Computed values

* strontium titanium niobium oxide (Sr2TiNbO6) in P4/mmm: SevenNet-0 (machine-learned potential) bulk modulus B 165 GPa